clean amorphous Al2O3, tetrakis(dimethylamido)hafnium adsorbed on a full inhibitor layer of (dimethylamino)trimethylsilane (bound by SiMe3(NMe2) → SiC4H12N* + CH3*; 0.9 per nm²), 1.11 nm² periodic slab model | optB88-vdW//r²SCAN+rVV10 (remark: not checked against measurements; one patch of a glass that a learned potential made) | adsorption energy of the intact molecule, negative when bound: -1.41 eV
[As(C2H4NO2)(OH)2] dissolved in water, seesaw, singlet, ligand bound by 1 amine N and 1 carboxyl O; ligand, in any protonation state: glycinate | ωB97M-V/SMD//B3LYP-D4 with no outer waters | E_HOMO: -9.626 eV | ε_LUMO (orbital may be diffuse): 1.080 eV | continuum solvation free energy ΔG_solv: -160.6 kJ/mol | total dipole μ_tot: 11.43 D
a-InGaZnO (In:Ga:Zn = 5:1:6), O atom (bonded to 2 In and 1 Ga; 3.18 Å from the defect) at an O vacancy holding one H (charge -1; as H on metal; the missing O was bonded to 1 In, 1 Ga and 1 Zn; nearest metals In at 1.7 Å, In at 2.0 Å, In at 2.3 Å, Zn at 2.3 Å and Zn at 3.7 Å) | r²SCAN (remark: such values missed their lab check; a learned potential made the glass; the structure isn't a minimum in HSE06; metals trap two of the electrons, and in HSE06 such forms are almost never as stable as charge +1) | C_Q (e²qQ/h) of ¹⁷O: 3.79 MHz | electric field gradient asymmetry parameter: 0.49
bare Si(100), with buckled dimers (p(2×2)), O atom (in Cl2MoO; bonded to Mo, and to Si of the surface) of reacted MoOCl4 (split into Cl2MoO (on Si) and 2 × Cl (on Si)), coverage 0.85 per nm² | PBEsol ΔSCF on r²SCAN+rVV10 geometries (remark: its lab check passed, but had no case like this; other products may be lower; less sure, as electrons probably drifted into a level that the hole pulls down) | O 1s BE (vs. E_vac of the adsorbate-free surface, one-point calibration to experiment): 536.45 eV
YPd (space group Cmcm) | r²SCAN + spin-orbit coupling (remark: not checked against measurements) | Sharvin conductance per unit area through the (001) plane: 0.725 ×10¹⁵ S/m² | Sharvin conductance per unit area through the (100) plane: 0.563 ×10¹⁵ S/m² | Sharvin conductance per unit area through the (010) plane: 0.402 ×10¹⁵ S/m² | Sharvin conductance per unit area through the (110) plane: 0.566 ×10¹⁵ S/m² | Sharvin conductance per unit area through the (101) plane: 0.680 ×10¹⁵ S/m² | Sharvin conductance per unit area through the (011) plane: 0.683 ×10¹⁵ S/m²
gaseous GaH2(NH3), name: amminedihydridogallium | ωB97X-D3(BJ) | Hirshfeld partial charge on gallium: 0.05 e | Hirshfeld charge per terminal H on the central Ga atom: -0.16 e | Hirshfeld ligand charge q(NH₃): 0.27 e | integrated spin density on the Ga atom (Hirshfeld partitioning): 0.80 | Hirshfeld spin population per terminal H on the central Ga: 0.07 | spin population on the ammine ligand from Hirshfeld analysis: 0.05
clean (0001) surface of ruthenium, N atom (bonded to 2 N, and to Ru of the surface) of intact adsorbed benzotriazole, surface concentration Γ = 0.99 nm⁻² | r²SCAN ΔSCF on r²SCAN+rVV10 geometries (remark: not checked against measurements) | core-level N 1s binding-energy shift (relative to N bonded to 2 N in gaseous benzotriazole, after adding the adsorbate-free surface's work function): -1.90 eV | initial-state part of the N 1s shift (relative to N bonded to 2 N in gaseous benzotriazole, after adding the adsorbate-free surface's work function): 1.32 eV | final-state (screening) part of the N 1s shift (relative to N bonded to 2 N in gaseous benzotriazole, after adding the adsorbate-free surface's work function): -3.22 eV
a-SiO2 (4.1 OH/nm²), etch step (*O)Si(OH)3 + H3PO4(g) → *OH + Si(OH)3(OPO(OH)2)(g) (H3PO4 breaking the last Si-O back bond; once the site has reacted with 2 H2O), surface Si with pre-reaction bonds to O of 1.61, 1.61, 1.63 and 1.65 Å, of which the 1.63 Å one breaks, lateral cell area 1.45 nm² | HSE06-D3(BJ)//r²SCAN+rVV10 (remark: one patch of a glass that a learned potential made; one site of one small amorphous model; the surface is metastable, as it has a lower form) | calculated gap between the highest occupied and lowest unoccupied levels of the thin slab before reaction, including surface states: 7.34 eV | E_HOMO (slab, before reaction, vs. vacuum): -8.99 eV | slab conduction band minimum (CBM) including surface states, relative to vacuum, before reaction: -1.65 eV | calculated gap between the highest occupied and lowest unoccupied levels of the thin slab at the TS, including surface states: 6.64 eV | calculated thin-slab E_gap incl. surface states after reaction and desorption of any volatile product: 7.54 eV | highest occupied energy level of the slab relative to vacuum after the reaction step and removal of any gaseous product: -8.97 eV
SiO2/Si0.75Ge0.25(001) strained to Si, Si atom (bonded to 1 O at 1.74 Å, 1 Si at 2.33 Å and 1 Ge at 2.44 Å; 3.1 Å from the defect's centre; 0.8 Å into the amorphous SiO2 from the interface) at an O vacancy with added F (charge -1; 3.8 Å into the amorphous SiO2 from the interface) in a stack | PBEsol ΔSCF on HSE06 geometries (remark: atoms' shifts narrowly missed their lab check; one small model of the interface; the alloy is an ordered stand-in; the frozen core made Si's shifts 12% too large in test molecules; includes this model's interface dipole) | Si 2p binding energy shift referenced to the average in the interior of defect-free Si0.75Ge0.25: -0.51 eV | initial-state part of ΔEB(Si 2p) w.r.t. the mean EB of interior sites in Si0.75Ge0.25 with the defect absent: -0.79 eV | final-state shift ΔE_fin(Si 2p) relative to the defect-free Si0.75Ge0.25 interior mean: 0.28 eV
gas-phase ion-pair formation e⁻ + SiMe(vinyl) → Si(vinyl)⁺ + CH3⁻ + e⁻ | PBE0-D3(BJ)//ωB97X-D3(BJ) (remark: not checked against measurements) | thermodynamic threshold (T = 0 K): 9.97 eV
amorphous In-Ga-Zn oxide (In:Ga:Zn = 10:1:1), In atom (neighbours O at 2.06, 2.06, 2.06, 2.10 and 2.40 Å; nearest metal In at 3.17 Å; 2.39 Å from the defect) at an O vacancy (charge +2; the missing O was bonded to 3 In; nearest metals In at 1.7 Å, In at 2.3 Å, In at 2.4 Å, In at 3.1 Å and In at 3.3 Å) | HSE06 ΔSCF on r²SCAN geometries (remark: not checked against measurements; a learned potential made the glass; includes a lasting rearrangement of the glass; without the cell's charged background, about 0.2 eV higher per unit of positive charge) | core-electron binding energy shift ΔCEBE of In 3d from the In mean in the defect-free film: -0.06 eV
wurtzite GaN (space group P63mc), As on N's site, in its lowest form at each charge | HSE06 (remark: not checked against measurements) | CTL (+1/0) referenced to the valence band edge, cell volume changed hydrostatically by -1.5%: 0.458 eV | CTL (+1/0) referenced to the valence band edge, cell volume changed hydrostatically by +1.5%: 0.452 eV | Fermi level above EV at which the stable charge state changes between +1 and 0, with -2% biaxial strain in the (001) plane: 0.488 eV | Fermi level above EV at which the stable charge state changes between +1 and 0, with +2% biaxial strain in the (001) plane: 0.308 eV | defect level E(+1/0) − Ev in the most stable orientation, uniaxially stressed along [100] to -1% strain: 0.472 eV | defect level E(+1/0) − Ev in the most stable orientation, uniaxially stressed along [100] to +1% strain: 0.453 eV
zinc blende ZnS, As substituting for S (As(S)) | r²SCAN (remark: this charge state isn't settled) | Bader charge on As for defect charge state q = +1: -0.45 e
p(2×2) asymmetric-dimer reconstruction of clean Ge(100), surface Ge atom (bonded to 3 Ge, and to In of the adsorbate; 0.3 Å below the adsorbate-free surface's top heavy atom) beside reacted InMe3 (split into C2H6In (on Ge) and CH3 (on Ge)), surface concentration Γ = 0.78 nm⁻² | PBEsol ΔSCF on r²SCAN+rVV10 geometries (remark: its lab check passed, but had no case like this; a 3p hole stands in for the 3d one; other products may be lower) | Ge 3d5/2 BE (vs. E_vac of the adsorbate-free surface, one-point calibration to experiment): 33.68 eV | Ge 3d5/2 CLS relative to the substrate component: -0.14 eV
CH2CH adsorbed on the NiSi (010) facet terminated by nickel and silicon (b axis shortest, c axis longest) | RPBE//rev-vdW-DF2 (remark: the same calculation in rev-vdW-DF2 missed its lab check) | ΔE_form (ref. CH4(g) and H2(g)): 2.10 eV
Cu (space group Fm-3m, cubic), vanadium on a lattice site | RPBE | solute local moment: 2.0 Bohr magnetons | change in total magnetic moment due to the defect: 2.8 Bohr magnetons